DFT results

triclinic MnNi$_{4}$Zn$_{7}$ in P$\bar{1}$ / DFT-r2SCAN / manganese 3d occupation number per atom 5.8 / Mn 3d-band center vs. E$_{F}$ (occupied states) -3.04 eV / nickel 3d occupation number per atom 9.1 / Ni 3d-band center vs. E$_{F}$ (occupied states) -1.65 eV / zinc 3d occupation number per atom 10 / Zn 3d-band center vs. E$_{F}$ (occupied states) -7.66 eV
LaMgIr in P-62m / DFT-r2SCAN / lanthanum 5d occupation number per atom 2.4 / La 5d-band center vs. E$_{F}$ (occupied states) -2.51 eV / lanthanum 4f occupation number per atom 0.2 / La 4f-band center vs. E$_{F}$ (occupied states) -1.89 eV / iridium 5d occupation number per atom 8.3 / Ir 5d-band center vs. E$_{F}$ (occupied states) -2.27 eV
double perovskite Ba$_{2}$LuNbO$_{6}$ / DFT-r2SCAN / barium 5p occupation number per atom 5.9 / Ba 5p-band center vs. VBM (occupied states) -10.73 eV / lutetium 5d occupation number per atom 1.3 / Lu 5d-band center vs. VBM (occupied states) -2.50 eV / lutetium 4f occupation number per atom 14 / Lu 4f-band center vs. VBM (occupied states) -1.35 eV
cubic TiRhCuIn in F$\bar{4}$3m / DFT-r2SCAN / titanium 3d occupation number per atom 2.8 / Ti 3d-band center vs. E$_{F}$ (occupied states) -2.01 eV / rhodium 4d occupation number per atom 8.4 / Rh 4d-band center vs. E$_{F}$ (occupied states) -2.72 eV / copper 3d occupation number per atom 9.7 / Cu 3d-band center vs. E$_{F}$ (occupied states) -3.37 eV
tetragonal ScTiCoRh in P4mm / DFT-r2SCAN / rhodium 4d occupation number per atom 8.4 / Rh 4d-band center vs. E$_{F}$ (occupied states) -3.28 eV
Ti2V2Al in C2/m / DFT-r2SCAN / titanium 3d occupation number per atom 2.9 / Ti 3d-band center vs. E$_{F}$ (occupied states) -1.58 eV / vanadium 3d occupation number per atom 3.9 / V 3d-band center vs. E$_{F}$ (occupied states) -1.56 eV / aluminum 3p occupation number per atom 2.6 / Al 3p-band center vs. E$_{F}$ (occupied states) -2.77 eV
cubic SrCu$_{4}$Sn$_{12}$ in Im$\bar{3}$ / DFT-r2SCAN / copper 3d occupation number per atom 9.7 / Cu 3d-band center vs. E$_{F}$ (occupied states) -3.76 eV / tin 5s occupation number per atom 1.6 / Sn 5s-band center vs. E$_{F}$ (occupied states) -7.03 eV / tin 5p occupation number per atom 2.6 / Sn 5p-band center vs. E$_{F}$ (occupied states) -2.92 eV
BaAg3Si2 in C2/m / DFT-r2SCAN / barium 5p occupation number per atom 6.0 / Ba 5p-band center vs. E$_{F}$ (occupied states) -13.43 eV / silver 4d occupation number per atom 9.8 / Ag 4d-band center vs. E$_{F}$ (occupied states) -5.08 eV / silicon 3p occupation number per atom 3.5 / Si 3p-band center vs. E$_{F}$ (occupied states) -2.62 eV
α-CoC$_{2}$O$_{4}$·2H$_{2}$O / r2SCAN+U+rVV10 / cobalt 3d occupation number per atom 7.2 / Co 3d-band center vs. VBM (occupied states) -2.14 eV / hydrogen 1s occupation number per atom 0.4 / H 1s-band center vs. VBM (occupied states) -7.72 eV / carbon 2p occupation number per atom 1.9 / C 2p-band center vs. VBM (occupied states) -7.07 eV
CsAgTiTe₃ in No. 11 / r2SCAN+rVV10 / tellurium 5s occupation number per atom 1.8 / Te 5s-band center vs. VBM (occupied states) -11.29 eV / tellurium 5p occupation number per atom 4.7 / Te 5p-band center vs. VBM (occupied states) -2.68 eV
BaCu6As4 in I4/mmm / DFT-r2SCAN / arsenic 4p occupation number per atom 4.3 / As 4p-band center vs. E$_{F}$ (occupied states) -3.47 eV
cubic CaLaPd$_{2}$ in Fm$\bar{3}$m / DFT-r2SCAN / lanthanum 5d occupation number per atom 2.3 / La 5d-band center vs. E$_{F}$ (occupied states) -2.31 eV / lanthanum 4f occupation number per atom 0.2 / La 4f-band center vs. E$_{F}$ (occupied states) -2.42 eV / palladium 4d occupation number per atom 9.4 / Pd 4d-band center vs. E$_{F}$ (occupied states) -3.06 eV